[r2SCAN+SOC] La2CoGe2 [C2/m], Y substituting for La (11-fold site), 1 in 12 (remark: doubtful: it includes the strain energy of another functional's geometry): substitutional energy = 0.12 eV
[r²SCAN] AlFrGe [P4/nmm], silicon replacing germanium, 1 in every 8 substituted: substitutional energy = 0.37 eV
[r²SCAN] Ir2MnTa [P4/mmm], lead replacing tantalum, 1 in every 8 substituted (remark: doubtful: it includes the strain energy of another functional's geometry): substitutional energy = 2.67 eV
[r²SCAN] ZnCdO2 [P2], aluminum replacing zinc (site 2 of 2), 1 in every 6 substituted: substitutional energy = -3.86 eV
[DFT-LDA] Na2InBiI6 [R3], Hf substituting for Bi, 1 in 4 (remark: doubtful: it includes the strain energy of another functional's geometry): substitutional energy = -1.00 eV
[r2SCAN+rVV10] B8N3P4As [Pmm2], aluminum replacing boron (site 1 of 6), 1 in every 32 substituted: substitutional energy = 0.11 eV
[r²SCAN] TiIn3Y3S8 [R-3m], selenium replacing sulfur (5-fold site), 1 in every 16 substituted: substitutional energy = 0.28 eV
[GGA-PBEsol] Fe13Ge3 [Pm-3m], Mo substituting for Fe (site 1 of 4), 1 in 26: substitutional energy = 0.47 eV
[DFT-LDA] Sn3Ti5 [P63/mcm], bismuth replacing tin, 1 in every 12 substituted (remark: doubtful: it includes the strain energy of another functional's geometry): substitutional energy = 0.61 eV
[MACE-MPA-0 (machine-learned potential)] FeYC [P42/mmc], lutetium replacing yttrium, 1 in every 8 substituted: substitutional energy = -0.16 eV
[HSE] cotunnite HfO2 [Pnma], Au substituting for Hf, 1 in 8 (remark: doubtful: the cell isn't fully relaxed): substitutional energy = 13.52 eV
[r²SCAN] FeMnCs2C6N6 [I4/mmm], boron replacing carbon, 1 in every 12 substituted (remark: doubtful: it includes the strain energy of another functional's geometry): substitutional energy = -0.55 eV